Computed values

formula, case, method, remark, result
amorphous SiO2 with 4.1 OH per nm², "HfCl4 adsorbed on a full inhibitor layer of HCOOH (bound by HCOOH + OH* → CHO2* + H2O; 4.1 per nm²), 1.45 nm² cell, gas at 10 Pa", transition-state theory on rev-vdW-DF2//r²SCAN+rVV10, not checked against measurements; one patch of a glass that a learned potential made; the slab has a lower form; with estimated vibrations, "log10 of the equilibrium fractional coverage by the intact molecule, ignoring reactions (250 °C) -4.1"
bare (100) face of TiN, "butanethiol adsorbed, 1.16 nm² cell, gas at 10 Pa", transition-state theory on optB88-vdW//r²SCAN+rVV10, not checked against measurements, "log10 of the equilibrium fractional coverage by the intact molecule, ignoring reactions (250 °C) -3.8"
a-Al2O3 slab with 7.2 surface OH per nm², "MoCl5 adsorbed on a full inhibitor layer of CF3C2H4SH (bound by CF3C2H4SH + OH* → C3H4SF3* + H2O; 2.7 per nm²), less one molecule per cell,, 1.11 nm² cell, gas at 10 Pa", transition-state theory on HSE06-D3(BJ)//r²SCAN+rVV10, not checked against measurements; one patch of a glass that a learned potential made; the slab has a lower form; with estimated vibrations, "log10 of the equilibrium fractional coverage by the intact molecule, ignoring reactions (400 °C) -0.9"
bare Ru(0001) slab, "HfI4 adsorbed on a full inhibitor layer of butanal (bound by butanal → C4H7O* + ½ H2; 3.8 per nm²), 1.57 nm² cell, gas at 10 Pa", transition-state theory on optB88-vdW//r²SCAN+rVV10, not checked against measurements; it binds more strongly between the inhibitors; with estimated vibrations, "log10 of the equilibrium fractional coverage by the intact molecule, ignoring reactions (250 °C) -7.7"
bare Mo(110) slab, "tricarbonyl(cycloheptatriene)molybdenum adsorbed on a full inhibitor layer of acetylacetone (enol) (bound by Hacac → C5H7O2* + ½ H2; 3.3 per nm²), 1.54 nm² cell, gas at 10 Pa", transition-state theory on optB88-vdW//r²SCAN+rVV10, not checked against measurements; with estimated vibrations, "log10 of the equilibrium fractional coverage by the intact molecule, ignoring reactions (250 °C) -7.1"
bare W(110) slab, "HfCl4 adsorbed on a full inhibitor layer of hexafluoroacetylacetone (enol) (bound by Hhfac → C5HO2F6* + ½ H2; 2.0 per nm²), less one molecule per cell,, 1.48 nm² cell, gas at 10 Pa", transition-state theory on optB88-vdW//r²SCAN+rVV10, not checked against measurements; with estimated vibrations, "log10 of the equilibrium fractional coverage by the intact molecule, ignoring reactions (250 °C) 0.0"
a-HfO2 slab with 6.7 surface OH per nm², "MoO2Cl2 adsorbed on a full inhibitor layer of aniline (bound by aniline + OH* → C6H6N* + H2O; 4.2 per nm²), less one molecule per cell,, 1.19 nm² cell, gas at 10 Pa", transition-state theory on HSE06-D3(BJ)//r²SCAN+rVV10, "not checked against measurements; one patch of a glass that a learned potential made; the adsorbed precursor has a lower state, perhaps behind a barrier; with estimated vibrations", "log10 of the equilibrium fractional coverage by the intact molecule, ignoring reactions (400 °C) -4.6"
bare Cu(111) slab, "(cyclopentadienyl)tris(dimethylamido)hafnium adsorbed on a full inhibitor layer of acetic acid (bound by AcOH → C2H3O2* + ½ H2; 6.7 per nm²), 1.48 nm² cell, gas at 10 Pa", transition-state theory on optB88-vdW//r²SCAN+rVV10, not checked against measurements; with estimated vibrations, "log10 of the equilibrium fractional coverage by the intact molecule, ignoring reactions (250 °C) -8.7"
"β-Si3N4(0001) with 6.0 OH and 6.0 NH per nm², carrying the product of O-H* + MoOF4 → O-MoOF3* + HF", "H2 adsorbed, 1.50 nm² cell, gas at 10 Pa", transition-state theory on optB88-vdW//r²SCAN+rVV10, not checked against measurements; the precursor's own reaction is doubtful; the slab has a lower form, "log10 of the equilibrium fractional coverage by the intact molecule, ignoring reactions (250 °C) -7.9"
"SiC (4H polytype, (0001) surface, one OH bound to each top Si)", "tetrakis(dimethylamido)hafnium adsorbed, 0.98 nm² cell, gas at 10 Pa", transition-state theory on HSE06-D3(BJ)//r²SCAN+rVV10, not checked against measurements; on the hexagonally stacked one of this polytype's two terraces, "log10 of the equilibrium fractional coverage by the intact molecule, ignoring reactions (250 °C) -10.6"
bare Co(0001), "isopropoxodimethylaluminium adsorbed, 0.84 nm² cell, gas at 10 Pa", transition-state theory on rev-vdW-DF2//r²SCAN+rVV10, this method missed its lab check on desorption, "log10 of the equilibrium fractional coverage by the intact molecule, ignoring reactions (250 °C) -0.2"
"hydroxylated monoclinic ZrO2(-111), with 4.5 bridging OH per nm²", "acetylacetone (enol) adsorbed, 1.33 nm² cell, gas at 10 Pa", transition-state theory on ωB97M-V//r²SCAN+rVV10, not checked against measurements, "log10 of the equilibrium fractional coverage by the intact molecule, ignoring reactions (250 °C) -2.2"
"a-Si2N2O with NH2, OH and NH surface densities of 1.7, 3.4 and 3.4 nm⁻²", "bis(ethylcyclopentadienyl)ruthenium adsorbed, 1.18 nm² cell, gas at 10 Pa", transition-state theory on r²SCAN+rVV10, not checked against measurements; one patch of a glass that a learned potential made; the slab has a lower form, "log10 of the equilibrium fractional coverage by the intact molecule, ignoring reactions (250 °C) -5.2"
a-TiO2 slab with 4.1 surface OH per nm², "dimethylbis(methylcyclopentadienyl)hafnium adsorbed, 1.46 nm² cell, gas at 10 Pa", transition-state theory on ωB97M-V//r²SCAN+rVV10, not checked against measurements; one patch of a glass that a learned potential made, "log10 of the equilibrium fractional coverage by the intact molecule, ignoring reactions (250 °C) -2.7"
a-MoO3 with 4.1 OH/nm² (Mo native oxide model), "tricarbonyl(trimethylenemethane)ruthenium adsorbed on a full inhibitor layer of acetic acid (bound by AcOH + OH* → C2H3O2* + H2O; 4.1 per nm²), less one molecule per cell,, 1.46 nm² cell, gas at 10 Pa", transition-state theory on optB88-vdW//r²SCAN+rVV10, not checked against measurements; a structure isn't fully relaxed; one patch of a glass that a learned potential made; the reference layer relaxed to a lower form; with estimated vibrations, "log10 of the equilibrium fractional coverage by the intact molecule, ignoring reactions (250 °C) -7.6"
"model native oxide of W: a-WO3, 4.1 OH nm⁻²", "MoCl5 adsorbed on a full inhibitor layer of butylphosphonic acid (bound by BuPO3H2 + OH* → PC4H10O3* + H2O; 1.4 per nm²), less one molecule per cell,, 1.46 nm² cell, gas at 10 Pa", transition-state theory on HSE06-D3(BJ)//r²SCAN+rVV10, not checked against measurements; one patch of a glass that a learned potential made; with estimated vibrations, "log10 of the equilibrium fractional coverage by the intact molecule, ignoring reactions (400 °C) -4.0"